Computed values

ωB97M-V//r2SCAN+rVV10 with a CCSD(T) cluster correction gives the reaction SiH4(g) + Cl* → H* + SiH3Cl(g) (exchange with a surface group; the two bonds swap partners) at a surface Si atom on Cl-terminated Si(001)-(2×1) under −1.5% in-plane strain (surface supercell of 2.29 nm²) (remark: not checked against measurements) a precursor-state adsorption energy before reaction (negative = bound) of -0.15 eV, a reaction energy with both reactants and products at infinite separation of -0.04 eV and a reaction energy excluding product desorption (separated reactants to adsorbed products) of 0.02 eV.

r2SCAN+rVV10 predicts that the reaction O-AlEt2* + H2O → O-AlEt(OH)* + C2H6 (co-reactant's ligand exchange; following O-H* + AlEt3 → O-AlEt2* + C2H6; the grafted Al is bonded to one O and one OH of the surface) on α-cristobalite SiO2(101) with single silanols (one OH per surface Si) at 4.9 per nm² (surface supercell of 1.63 nm²) (remark: not checked against measurements) has a precursor-state adsorption energy before reaction (negative = bound) of -1.02 eV, a reaction energy with both reactants and products at infinite separation of -1.07 eV, a reaction energy from separated reactants to separated products, best site found of -1.98 eV, a reaction energy excluding product desorption (separated reactants to adsorbed products) of -1.43 eV and a desorption energy of the gaseous product of 0.37 eV.